Calculated properties

We ran MACE-MPA-0 (machine-learned potential) on rhombohedral Ag6SbPSe6 (R3) and found that its cell volume per atom is 25.5 Å³ per atom.
We ran GGA-PBEsol on FeMnCo2Ni8 (P-31m) and found that its heat of formation is -0.01 eV/atom.
We ran PET-OMat-S (machine-learned potential) on KCaSbCl6 (P312) and found that its heat of formation is -1.84 eV/atom.
When monoclinic BaAuNiF6 (C2) is calculated with GGA-PBEsol, the maximum atom-resolved spin moment is 1.556 μ_B.
We ran SevenNet-l3i5 (machine-learned potential) on monoclinic IrNiFe2Ag3 (Cm) and found that its frequency of the lowest Γ-point optical mode (negative values denote imaginary frequencies) is 55.46 cm^-1.
We ran HSEsol on trigonal In3Au2Co2Sb3 (P3m1) and found that its calculated band gap is 0.00 eV.
When tetragonal Ni9ZnBi2 (P4/mmm) is calculated with GGA-PBEsol, the frequency of the lowest Γ-point optical mode (negative values denote imaginary frequencies) is 70.79 cm^-1.
When orthorhombic ordered AlAs0.8Sb0.2 (Imm2) ((001) biaxial strain, ε = +2.4%) is calculated with LDA, the cell volume per atom is 24.2 Å³ per atom.